First-principles data

## SmNaTe2 (R-3m, No. 166)
HSE06 results
remark: 4f levels left out
calculated smallest valence-to-conduction band separation at the same k-point: 2.82 eV
calculated energy gap including spin-orbit interaction: 1.42 eV
calculated smallest direct gap including spin–orbit coupling (SOC): 2.50 eV

## PaScRa2O6 (Fm-3m, No. 225)
HSE06 results
calculated smallest valence-to-conduction band separation at the same k-point: 5.40 eV
calculated energy gap including spin-orbit interaction: 5.04 eV
calculated smallest direct gap including spin–orbit coupling (SOC): 5.11 eV

## K6FeBr8 (I4/mmm)
HSE06 results
calculated smallest valence-to-conduction band separation at the same k-point: 3.85 eV

## Tl3FrCl4 (Cmmm, No. 65)
HSE06 results
calculated smallest valence-to-conduction band separation at the same k-point: 3.74 eV
calculated energy gap including spin-orbit interaction: 3.39 eV
calculated smallest direct gap including spin–orbit coupling (SOC): 3.43 eV

## Mo2TmSbO9 (C2/c, No. 15)
HSE06 results
remark: 4f levels left out
calculated smallest valence-to-conduction band separation at the same k-point: 4.25 eV
calculated energy gap including spin-orbit interaction: 4.19 eV
calculated smallest direct gap including spin–orbit coupling (SOC): 4.24 eV

## CsNiS3C3N3 (P2_1/c, No. 14)
HSE06 results
calculated smallest valence-to-conduction band separation at the same k-point: 3.41 eV

## Hf3PbRb2O8 (R3m, No. 160)
HSE06 results
calculated smallest valence-to-conduction band separation at the same k-point: 4.95 eV
calculated energy gap including spin-orbit interaction: 4.70 eV
calculated smallest direct gap including spin–orbit coupling (SOC): 4.72 eV

## C20H11F2NO2 (P-1, No. 2)
HSE06 results
calculated smallest valence-to-conduction band separation at the same k-point: 2.78 eV
calculated energy gap including spin-orbit interaction: 2.78 eV

## CaLuAgS3 (C2/m)
HSE06 results
calculated smallest valence-to-conduction band separation at the same k-point: 1.71 eV
calculated energy gap including spin-orbit interaction: 1.65 eV

## RbCeMgCl6 (P-31c)
HSE06 results
calculated smallest valence-to-conduction band separation at the same k-point: 4.85 eV

## La5O10Se2Br3 (C2/m, No. 12)
HSE06 results
calculated smallest valence-to-conduction band separation at the same k-point: 4.98 eV
calculated energy gap including spin-orbit interaction: 4.88 eV

## Na2Ca2F7 (P-4m2)
r²SCAN results
calculated smallest valence-to-conduction band separation at the same k-point: 0.72 eV